Formula  Space group  System  Method  Minimum distance between the two zirconium atoms [Å]
ZrV<sub>9</sub>Mo<sub>2</sub>Si<sub>4</sub>  P1  far pair  r²SCAN  4.351